Calculated properties

Task: estimate the PET-OMat-S (machine-learned potential) result for Ag7Al in I4/mmm.
Answer: volume 17 Å³ per atom